Calculated properties

Task: estimate the HISS result for H interstitial in amorphous In-Hf-Zn-O (In:Hf:Zn = 3:1:2) (remark: a learned potential made the glass; not checked against measurements; some of its traps are shallow in r2SCAN, and may ionise in a larger cell).
Answer: SD over sites of E(OH beside 2 trapped e⁻) − E(hydride) at q = -1 0.43 eV